Computed values

Task: estimate the LC-ωPBE-D3(BJ)/SMD//B3LYP-D4 result for the aqueous cleavage of the Si-Si bond of Si(OH)-Si at a corner of a ten-atom cage cut from silicon and capped with H, as on a (111) face (a cluster model of silicon) by water (helped by H3PO4) (3 added explicit waters, c(etchant) = 1 mol/L, along the associative path) (remark: this method missed its lab check; the change with temperature is unreliable).
Answer: log10 of the Eyring rate constant per bond (s⁻¹) at 80 °C and 1 M etchant -6.4 and log10 of the Eyring rate constant per bond (s⁻¹) at 160 °C and 1 M etchant -4.7

Task: estimate the PBE0-D3(BJ)/SMD//B3LYP-D4 result for OH⁻-induced cleavage of the Si-C bond of Si(OH)₃-C₆H₅ in water (cluster model of an as-deposited or plasma-treated low-k film) (3 added explicit waters, c(etchant) = 1 mol/L, along the associative path) (remark: this method missed its lab check; the change with temperature is unreliable; B3LYP-D4 and ωB97M-V disagree, so the saddle may be misplaced).
Answer: log10 of the Eyring rate constant per bond (s⁻¹) at 80 °C and 1 M etchant -5.4

Task: estimate the r2SCAN-D4/SMD//B3LYP-D4 result for the oxidative attack of HO₂⁻ on the Si–Si bond of the Si(SiH₃)F₂–SiH₃ cluster model of Si in water (stepwise oxidation mechanism, +1 explicit H2O, 1 M etchant) (remark: this method missed its lab check; the change with temperature is unreliable; with so few waters the barrier may be far off).
Answer: log10 of the Eyring rate constant per bond (s⁻¹) at 80 °C and 1 M etchant 8.6

Task: estimate the LC-ωPBE-D3(BJ)/SMD//B3LYP-D4 result for water attack on the Ge-H bond of the Ge(GeH₃)₃-H cluster (model for Ge), aided by NH₃, in aqueous solution (reactants plus 3 explicit H2O, etchant conc. 1 M, direct non-adduct route) (remark: this method missed its lab check; the change with temperature is unreliable; ωB97M-V's barriers for Ge and SiGe are far above those from measured etch rates).
Answer: log10 of the Eyring rate constant per bond (s⁻¹) at 80 °C and 1 M etchant -10.4

Task: estimate the r2SCAN-D4/SMD//B3LYP-D4 result for aqueous OH⁻ attack on the Si-H bond of the silicon native oxide model cluster Si(OSiH₃)₂(SiH₃)-H in the presence of N(CH₃)₄⁺ (3 extra explicit H2O, [preassociated etchant] = 1 M, associative mechanism) (remark: this method missed its lab check; the change with temperature is unreliable).
Answer: log₁₀(k_TST/s⁻¹) per bond (80 °C, [preassociated etchant] = 1 M) 6.7

Q: What does LC-ωPBE-D3(BJ)/SMD//B3LYP-D4 give for the wet-etch step in which aqueous F⁻ breaks the Y-O bond of the Y₂O₃ cluster model YCl₂(H₂O)-OY(OH)₂(H₂O) (3 additional explicit water molecules, 1 M etchant, pathway in which the metal first binds the incoming group) (remark: this method missed its lab check; the change with temperature is unreliable; the metal has fewer neighbors than in many solids, so may react far more easily than its film; the metal may hold too few waters; ωB97M-V's barriers on metals are below measured ones; forms with a further bridge, which can be much lower, were left out)?
A: The log10 of the Eyring rate constant per bond (s⁻¹) at 80 °C and 1 M etchant is 5.1.

Task: estimate the PBE0-D3(BJ)/SMD//B3LYP-D4 result for the wet-chemical oxidation by H₂SO₅ of the Si-C bond of Si(OH)F₂-CH₂SiH₃, a molecular cluster representing SiC or SiCO, in water (multi-step oxidation pathway, 3 extra explicit waters, 1 mol L⁻¹ pre-associated etchant) (remark: this method missed its lab check; the change with temperature is unreliable).
Answer: log₁₀(k_TST/s⁻¹) per bond (80 °C, [preassociated etchant] = 1 M) -6.1 and log₁₀(k_TST/s⁻¹) per bond (130 °C, [preassociated etchant] = 1 M) -4.8

Q: What does LC-ωPBE-D3(BJ)/SMD//B3LYP-D4 give for Si nitride Si-N bond cleavage by OH⁻ (Si(NH₂)₂F-NHSiH₃ cluster, aqueous phase) (6 added explicit waters, c(etchant) = 1 mol/L, along the associative path) (remark: this method missed its lab check; the change with temperature is unreliable; ωB97M-V's Si-N barriers are far below those from measured etch rates)?
A: The log10 of the Eyring rate constant per bond (s⁻¹) at 80 °C and 1 M etchant is 3.7.

Task: estimate the PBE0-D3(BJ)/SMD//B3LYP-D4 result for the wet-etch step in which aqueous F⁻ breaks the Hf-O bond of the HfO₂ cluster model Hf(OH)₃-OHf(OH)₃ (6 additional explicit water molecules, 1 M etchant, pathway in which the metal first binds the incoming group) (remark: this method missed its lab check; the change with temperature is unreliable; the metal has fewer neighbors than in many solids, so may react far more easily than its film; the metal may hold too few waters; ωB97M-V's barriers on metals are below measured ones; forms with a further bridge, which can be much lower, were left out).
Answer: log10 of the Eyring rate constant per bond (s⁻¹) at 80 °C and 1 M etchant 5.2

Q: What does r2SCAN-D4/SMD//B3LYP-D4 give for HF-assisted peracetic acid oxidation of the Si–H bond in SiH₂(SiH₃)-H in water (Si cluster model) (one-step oxidation by 1 molar preassociated etchant with 3 added explicit waters) (remark: this method missed its lab check; the change with temperature is unreliable; another saddle is lower in this method)?
A: The log₁₀(k_TST/s⁻¹) per bond (80 °C, [preassociated etchant] = 1 M) is -3.4.

Task: estimate the PBE0-D3(BJ)/SMD//B3LYP-D4 result for the cleavage of the Si–Si bond in the Si cluster model SiH₂(SiH₃)-SiH₃ by HF in water (reactants plus 4 explicit H2O, etchant conc. 1 M, direct non-adduct route) (remark: this method missed its lab check; the change with temperature is unreliable).
Answer: log10 of the Eyring rate constant per bond (s⁻¹) at 80 °C and 1 M etchant -5.1

Q: What does ωB97M-V/SMD//B3LYP-D4 give for aqueous peracetic acid oxidizing the Ge-Ge bond of the SiGe model cluster Ge(SiH₃)₂(OH)-GeH₃ (oxidation in a single elementary step, 1 molar etchant, 3 more waters included explicitly) (remark: this method missed its lab check; ωB97M-V's barriers for Ge and SiGe are far above those from measured etch rates)?
A: The log10 of the Eyring rate constant per bond (s⁻¹) at 25 °C and 1 M etchant is -8.9 and the log10 of the bimolecular Eyring rate constant per bond (L mol⁻¹ s⁻¹, 25 °C, dilute limit) is -8.9.

Q: What does LC-ωPBE-D3(BJ)/SMD//B3LYP-D4 give for Ga–P bond oxidation in Ga(OH)₂(H₂O)-PH₂ (GaP cluster model) by aqueous H₂O₂ (1 mol L⁻¹ etchant, stepwise oxidation mechanism, no extra explicit waters) (remark: this method missed its lab check; the change with temperature is unreliable; B3LYP-D4 and ωB97M-V disagree, so the saddle may be misplaced; the metal has fewer neighbors than in many solids, so may react far more easily than its film; the metal may hold too few waters; ωB97M-V's barriers on metals are below measured ones)?
A: The log10 of the Eyring rate constant per bond (s⁻¹) at 80 °C and 1 M etchant is -5.7.

Q: What does LC-ωPBE-D3(BJ)/SMD//B3LYP-D4 give for the aqueous reaction SiF₂NH(SiH₂NH) (ring cluster model of silicon nitride) + H₃O⁺ with acid hydrolysis of the Si–N bond at SiF₂-NH (reactants plus 3 explicit H2O, etchant conc. 1 M, direct non-adduct route) (remark: this method missed its lab check; the change with temperature is unreliable; rough, as its top isn't a saddle; ωB97M-V's Si-N barriers are far below those from measured etch rates)?
A: The log10 of the Eyring rate constant per bond (s⁻¹) at 80 °C and 1 M etchant is 5.1 and the log10 of the Eyring rate constant per bond (s⁻¹) at 160 °C and 1 M etchant is 5.0.

Task: estimate the PBE0-D3(BJ)/SMD//B3LYP-D4 result for the hydrolytic scission of the Si–N linkage of Si(OSiH₃)(NH₂)₂-NHSiH₃, a molecular model of silicon oxynitride, facilitated by H₃PO₄ in aqueous medium (3 added explicit waters, c(etchant) = 1 mol/L, along the associative path) (remark: this method missed its lab check; the change with temperature is unreliable; probably overstates the barrier, as another protonated group would leave first; another of the molecules may react from a side branch more easily; ωB97M-V's Si-N barriers are far below those from measured etch rates).
Answer: log10 of the Eyring rate constant per bond (s⁻¹) at 80 °C and 1 M etchant 3.7 and log10 of the Eyring rate constant per bond (s⁻¹) at 160 °C and 1 M etchant 5.3

Q: What does LC-ωPBE-D3(BJ)/SMD//B3LYP-D4 give for the aqueous cleavage of the Sn-O bond of SnF3-OSi(OH)3 (a cluster model of a silicate of Sn) by H2O2 (keeping its O-O bond) (3 further explicit waters, etchant at 1 mol/L, a path on which the metal first binds the new group) (remark: this method missed its lab check; the change with temperature is unreliable; the metal has fewer neighbors than in many solids, so may react far more easily than its film; the metal may hold too few waters; ωB97M-V's barriers on metals are below measured ones; forms with a further bridge, which can be much lower, were left out)?
A: The log10 of the Eyring rate constant per bond (s⁻¹) at 80 °C and 1 M etchant is 2.5.

Task: estimate the ωB97M-V/SMD//B3LYP-D4 result for the aqueous oxidation of the Ge-H bond of Ge(GeH3)2(OH)-H (a cluster model of germanium) by HO2⁻ (3 further explicit waters, etchant at 1 mol/L, one-step oxidation) (remark: this method missed its lab check; the change with temperature is unreliable; probably too high, as this functional overestimates saddles with a long O-O bond; ωB97M-V's barriers for Ge and SiGe are far above those from measured etch rates).
Answer: log10 of the Eyring rate constant per bond (s⁻¹) at 80 °C and 1 M etchant -5.8

Task: estimate the r2SCAN-D4/SMD//B3LYP-D4 result for the aqueous-phase F⁻ attack that cleaves the Si–N bond of the SiN_x model cluster Si(NH₂)₂(OH)-NHSiH₃ (6 added explicit waters, c(etchant) = 1 mol/L, along the associative path) (remark: this method missed its lab check; the change with temperature is unreliable; ωB97M-V's Si-N barriers are far below those from measured etch rates).
Answer: log10 of the Eyring rate constant per bond (s⁻¹) at 80 °C and 1 M etchant 5.4

Task: estimate the ωB97M-V/SMD//B3LYP-D4 result for the Ge-Ge bond of the germanium cluster model GeH₂(GeH₃)-GeH₃ undergoing oxidation by H₂O₂ plus F⁻ in aqueous solution (one-step oxidation by 1 molar preassociated etchant with 3 added explicit waters) (remark: this method missed its lab check; ωB97M-V's barriers for Ge and SiGe are far above those from measured etch rates).
Answer: log₁₀(k_TST/s⁻¹) per bond (25 °C, [preassociated etchant] = 1 M) -16.5

Q: What does PBE0-D3(BJ)/SMD//B3LYP-D4 give for Si nitride Si-N bond cleavage by HF₂⁻ (Si(OH)₃-NH₂ cluster, aqueous phase) (associative path, 1 extra explicit water, 1 M etchant) (remark: this method missed its lab check; the change with temperature is unreliable; with so few waters the barrier may be far off; ωB97M-V's Si-N barriers are far below those from measured etch rates)?
A: The log10 of the Eyring rate constant per bond (s⁻¹) at 80 °C and 1 M etchant is 3.5.

Q: What does LC-ωPBE-D3(BJ)/SMD//B3LYP-D4 give for the aqueous cleavage of the Si-O bond of Si(CH3)(OH)2-OSiH3 (a cluster model of a low-k organosilicate) by HF2⁻ (4 further explicit waters, etchant at 1 mol/L, associative path) (remark: this method missed its lab check; the change with temperature is unreliable)?
A: The log10 of the Eyring rate constant per bond (s⁻¹) at 80 °C and 1 M etchant is 2.3.

Task: estimate the ωB97M-V/C-PCM//B3LYP-D4 result for the wet-etch step in which aqueous F⁻ breaks the Si-Ge bond of the SiGe cluster model Si(OH)₃-Ge(SiH₃)₃ (3 added explicit waters, c(etchant) = 1 mol/L, along the associative path) (remark: this method missed its lab check; the change with temperature is unreliable; ωB97M-V's barriers for Ge and SiGe are far above those from measured etch rates).
Answer: log10 of the Eyring rate constant per bond (s⁻¹) at 80 °C and 1 M etchant 5.2

Task: estimate the PBE0-D3(BJ)/SMD//B3LYP-D4 result for solution-phase oxidation of the Si-Si linkage of SiF₃-SiF₃ (a molecular cluster representing silicon) by HO₂⁻ in water (microsolvated by 3 additional H2O, c(etchant) = 1 mol/L, oxidation in multiple steps) (remark: this method missed its lab check; the change with temperature is unreliable).
Answer: log10 of the Eyring rate constant per bond (s⁻¹) at 80 °C and 1 M etchant 7.4

Task: estimate the r2SCAN-D4/SMD//B3LYP-D4 result for the reaction of the NH₂O⁻ anion with GeH₂(OH)–SiH₃ (model compound for SiGe) that cleaves the Ge–Si linkage in water (3 added explicit waters, c(etchant) = 1 mol/L, along the associative path) (remark: this method missed its lab check; the change with temperature is unreliable; ωB97M-V's barriers for Ge and SiGe are far above those from measured etch rates).
Answer: log10 of the Eyring rate constant per bond (s⁻¹) at 80 °C and 1 M etchant -1.2